With rev-vdW-DF2, we obtain for CF2/Co(0001), clean surface (molecularly adsorbed at 1.19 per nm²) (remark: at best metastable, as a reacted form is lower in r2SCAN+rVV10) a length of the shortest adsorbate-to-surface C-Co bond of 1.93 angstrom.
Calculations on the CH2CHCH adsorbate on the Al/Co-terminated CoAl(110) facet with rev-vdW-DF2 yield a d(C_ads–Co_surf), shortest of 1.89 angstrom, a d(C_ads–Al_surf), shortest of 2.21 angstrom, a longest intra-adsorbate C-H bond length of 1.12 angstrom and a maximum C-C bond length within the adsorbate of 1.46 angstrom.
Calculations on the CH3NC(CH3)NCH adsorbate on the Co/Si-terminated CoSi(100) facet with rev-vdW-DF2 yield a d(C_ads–Co_surf), shortest of 1.83 angstrom, a d(N_ads–Si_surf), shortest of 1.84 angstrom, a d(N_ads–Co_surf), shortest of 1.98 angstrom, a longest intra-adsorbate C-N bond length of 1.46 angstrom and an intra-adsorbate C–C bond length of 1.50 angstrom.
Calculations on the SiCH2CHCH2 adsorbate on the Co/Si-terminated CoSi2(110) facet with rev-vdW-DF2 yield a d(C_ads–Co_surf), shortest of 2.20 angstrom, a d(Si_ads–Co_surf), shortest of 2.52 angstrom, a shortest silicon-silicon bond from adsorbate to surface of 2.58 angstrom, a longest intra-adsorbate C-H bond length of 1.10 angstrom, a maximum C-C bond length within the adsorbate of 1.51 angstrom and a C–Si bond length in the adsorbate of 1.91 angstrom.